Computed values

formula & system & method & remark & thermochemical threshold E_th(0 K) [eV] \\
\hline
gas-phase dissociative electron attachment e⁻ + SiMe2(OEt) → SiMe(OEt) + CH3⁻ & - & B2GP-PLYP-D3(BJ)//ωB97X-D3(BJ) & not checked against measurements & 2.23 \\
gas-phase dissociative ionization e⁻ + Ir(Me-amd)(CO) → Ir(Me-amd) + CO⁺ + 2 e⁻ & Me-amd: N,N'-dimethylacetamidinato & B2GP-PLYP-D3(BJ)//ωB97X-D3(BJ) & not checked against measurements & 17.43 \\
gas-phase dissociative ionization e⁻ + Mo(CO)4(SMe2) → Mo(CO)3(SMe2)⁺ + CO + 2 e⁻ & - & ωB97M-V//ωB97X-D3(BJ) & not checked against measurements; far from the other functionals & 8.41 \\
gas-phase dissociative electron attachment e⁻ + SnMe3(OAc) → SnMe2(OAc) + CH3⁻ & - & ωB97M-V//ωB97X-D3(BJ) & not checked against measurements & 2.93 \\
the gas-phase ion-pair formation e⁻ + H2NCH2CH2NH2 → NH2CHCH2NH2⁺ + H⁻ + e⁻ & parent molecule: ethylenediamine & r²SCAN-D4//ωB97X-D3(BJ) & not checked against measurements & 8.47 \\
gas-phase dissociative attachment (e + SnF(OH)3 → OH + SnF(OH)2⁻) & - & r²SCAN-D4//ωB97X-D3(BJ) & not checked against measurements & 0.34 \\
gas-phase dissociative ionization e⁻ + HfF4(py) → HfF4 + pyridine⁺ + 2 e⁻ & py: pyridine & B2GP-PLYP-D3(BJ)//ωB97X-D3(BJ) & not checked against measurements & 10.33 \\
gas-phase ion-pair formation e⁻ + SiF2(OEt) → SiF(OEt)⁺ + F⁻ + e⁻ & - & r²SCAN-D4//ωB97X-D3(BJ) & not checked against measurements & 10.50 \\
gas-phase reaction e + HfI2 → HfI + I⁺ + 2e & - & B2GP-PLYP-D3(BJ)//ωB97X-D3(BJ) & not checked against measurements; includes a large, rough spin-orbit shift; spin-contaminated & 14.20 \\
gas-phase dissociative ionization e⁻ + GaF3(PMe3) → GaF2(PMe3) + F⁺ + 2 e⁻ & - & B2GP-PLYP-D3(BJ)//ωB97X-D3(BJ) & not checked against measurements & 23.06 \\
gas-phase dissociative ionization e⁻ + SeH(vinyl) → Se(vinyl) + H⁺ + 2 e⁻ & - & CCSD(T)//ωB97X-D3(BJ) & not checked against measurements & 16.71 \\
the gas-phase ion-pair formation e⁻ + In(vinyl)2 → In(vinyl)⁺ + C2H3⁻ + e⁻ & - & CCSD(T)//ωB97X-D3(BJ) & not checked against measurements & 8.25 \\
electron-impact dissociative attachment of RhBr(CO) gas forming Rh(CO) and Br⁻ & - & ωB97M-V//ωB97X-D3(BJ) & not checked against measurements & -0.54 \\
the gas-phase dissociative ionization e⁻ + Ru(CO)4(PF3) → Ru(CO)3(PF3) + CO⁺ + 2 e⁻ & - & B2GP-PLYP-D3(BJ)//ωB97X-D3(BJ) & not checked against measurements & 15.60 \\
Cl⁻ + VO⁺ ion-pair channel of gas-phase VOCl under electron impact & - & B2GP-PLYP-D3(BJ)//ωB97X-D3(BJ) & not checked against measurements & 8.15 \\
gas-phase ion-pair formation e⁻ + AlMe2(NMe2) → AlMe(NMe2)⁺ + CH3⁻ + e⁻ & - & CCSD(T)//ωB97X-D3(BJ) & not checked against measurements & 9.78 \\